Computed values

At the ωB97X-D3(BJ) level, gaseous TeO3⁻ (doublet, anion of: tellurium trioxide) shows a zero-point energy of 0.198 eV.

According to ωB97X-D3(BJ), gaseous Te(NMe2)2⁻ (doublet, anion of: bis(dimethylamido)tellurium) has a zero-point energy of 4.372 eV.

According to ωB97X-D3(BJ), gaseous CH2FCF3 (name: 1,1,1,2-tetrafluoroethane) has a zero-point energy of 1.246 eV, a lowest harmonic wavenumber of 116 cm-1 and a highest harmonic wavenumber of 3162 cm-1.

According to ωB97X-D3(BJ), gaseous Mo(allyl) (name: (allyl)molybdenum) has a zero-point energy of 1.874 eV.